orthorhombic V₃O₇ [Pmmn, No. 59]; DFT (LDA) (remark: doubtful: the moment doesn't fit the electron count, so bands are partly filled on this k-mesh); highest spin moment of any atom 0.473 μ_B
RbCrSe2 [R-3m], (11-20) surface, 3.8 Å film; hybrid DFT (HSE06); highest spin moment of any atom 3.309 μ_B
cubic CoUPbBaO₆ [F4̄3m, No. 216]; DFT (r2SCAN); highest spin moment of any atom 2.560 μ_B
NdTeCl, slab cut parallel to the (001) plane, ca. 8 Å thick, outermost tellurium exchanged for selenium; DFT (PBEsol); highest spin moment of any atom 3.032 μ_B
triclinic Ta₂CuO₆ [P1̄, No. 2]; MVS; highest spin moment of any atom 0.675 μ_B
monoclinic VSrO₃ [P2₁/m, No. 11]; DFT (r2SCAN); highest spin moment of any atom 0.808 μ_B
Sc5RhIn4 [P4/mmm]; DFT (LDA); highest spin moment of any atom 0.000 μ_B
rutile-type NiF₂; DFT (LDA); highest spin moment of any atom 1.517 μ_B; vs measured: ordered moment 2 μB (tetragonal, for Ni, 23 K)
hexagonal InCu₄Mn [P6₃mc, No. 186], (101̄0) surface, d_slab = 4.2 Å; DFT (r2SCAN) (remark: doubtful: the result may have an error that comes from the set-up or the analysis); highest spin moment of any atom 4.351 μ_B
CaF2 [Fm-3m], Hf substituting for Ca, 1 in 8; DFT (PBEsol) (remark: doubtful: two programs disagree under PBEsol); highest spin moment of any atom 0.870 μ_B
CuSO4, neutral O vacancy (2-fold site) in a sheet, 24-atom cell; DFT (PBEsol); highest spin moment of any atom 0.602 μ_B
CmCl3 [P63/m], (0001) surface, 6.2 Å film; DFT (r2SCAN); highest spin moment of any atom 6.820 μ_B
tetragonal CrBr₂ [P4₂/mnm, No. 136], (001) surface, d_slab = 3.7 Å; HISS; highest spin moment of any atom 3.727 μ_B
orthorhombic SnGd₂S₅ [Pbam, No. 55]; DFT (r2SCAN); highest spin moment of any atom 7.002 μ_B
tetragonal VGdO₄ [I4₁/a, No. 88], (001) surface, d_slab = 11.3 Å; BEEF-vdW; highest spin moment of any atom 6.760 μ_B
Li10C19PO20 [Cm]; r²SCAN+D3(BJ) (remark: doubtful: it relaxed to a cell whose proportions differ from the given one's by over 8%); highest spin moment of any atom 0.138 μ_B